Compound	System	Method	Remark	Result
second transition state in the aqueous cleavage of the Si-O bond of Si(OSiH3)2(CH3)-OSiH3 (a cluster model of a low-k organosilicate) by H2F3⁻	3 further explicit waters, etchant at 1 mol/L, associative path; at this point: Si-O breaks and 2 H transfers	ωB97M-V/SMD//B3LYP-D4	-	Si-O Wiberg bond order (bond to the leaving group) 0.39; intrinsic atomic orbital charge on the central Si 1.80 e; intrinsic atomic orbital charge on the leaving O -0.93 e
otherwise clean Ge(001)-2×1, strained by −3.0% in its plane	reaction Cl* + H* → HCl(g) (recombinative desorption) at the two atoms of one dimer (Ge-Cl and Ge-H), 2.41 nm² cell	RPBE//r2SCAN+rVV10	not checked against measurements	reaction energy (to the separated products) 1.22 eV; reaction energy (to the adsorbed products, before desorption) 1.27 eV; desorption energy of the gaseous product -0.04 eV